Calculated properties

compound & case & method & remark & net per-cycle Ir growth at 400 °C [atoms/nm²] \\
\hline
thermal ALD of Ir on Ir(111) using sequential pulses of CpIr(C2H4)2, NH$_3$ and H$_2$ & doses: 10 Pa for 2 s then 100 Pa for 10 s then 100 Pa for 10 s, with 5 s purges & a mean-field microkinetic model on r2SCAN+rVV10//rev-vdW-DF2 (worse than guessing on published processes) & this model missed its lab check; the model has no sink for the precursor's carbon, so any that stays limits growth; self-limited growth & 1.8 \\